DFT results

r2SCAN+rVV10 run on amorphous SiO2 with a methylated surface, used as a model of SiOCH, having 2.8 Si-CH3 and 1.4 OH per square nanometer, reaction C-H* + RuO4 → C-(RuO4·H)* at a full inhibitor layer of butanoic acid (bound by nPrCOOH + OH* → C4H7O2* + H2O; 0.7 per nm²), slab cell with a surface area of 1.45 nm² (remark: not checked against measurements; one patch of a glass that a learned potential made; the slab may have a lower form) finished: transition-state energy referenced to the reactants at infinite separation = 0.81 eV, ΔE‡ (from the adsorbed state) = 1.28 eV, E_TS(inhibited) − E_TS(uninhibited), each at its best site = 0.03 eV, reaction energy with the products still adsorbed, referenced to the separated reactants = -0.92 eV
rev-vdW-DF2//r2SCAN+rVV10 run on clean (0001) surface of ruthenium, reaction Ru(C6H6)(chd) → Ru(chd)* + C6H6* (Ru(C6H6)(chd) = (benzene)(1,3-cyclohexadiene)ruthenium) at a full inhibitor layer of butanethiol (bound by BuSH → C4H9S* + ½ H2; 5.7 per nm²), slab cell with a surface area of 1.57 nm² (remark: not checked against measurements; a surface atom is drawn up, over an unknown barrier; the top may be a constrained point on the way into the layer) finished: transition-state energy referenced to the reactants at infinite separation = 7.02 eV, E_TS(inhibited) − E_TS(uninhibited), each at its best site = 9.58 eV
r2SCAN+rVV10 run on a-Si3N4 with 4.3 NH2/nm² and 4.3 NH/nm², reaction [C5H7O2]* + Mo(NMe2)4 → NMe2* + [C5H7O2]Mo(NMe2)3 (Mo(NMe2)4 = tetrakis(dimethylamido)molybdenum) at a full inhibitor layer of acetylacetone (enol) (bound by Hacac + NH2* → C5H7O2* + NH3; 3.4 per nm²), slab cell with a surface area of 1.16 nm² (remark: not checked against measurements; from a constrained structure, not a true saddle; its edge-sharing tetrahedra may be unusually reactive; one patch of a glass that a learned potential made; the slab has a lower form) finished: transition-state energy referenced to the reactants at infinite separation = 4.48 eV, ΔE‡ (from the adsorbed state) = 5.42 eV